First-principles data

1. alpha-Al2O3, complex formed by an Al-site vacancy and a Cl substitutional on O, q = -2: DFT-r2SCAN q_Bader(Al) averaged over 2 atoms 2.9 Å from the defect center 2.51 e, net Bader charge of one oxygen atom located 3.0 Å from the centre of the defect -1.67 e, q_Bader(O) averaged over 2 atoms 3.1 Å from the defect center -1.67 e, net Bader charge of one aluminum atom located 3.3 Å from the centre of the defect 2.51 e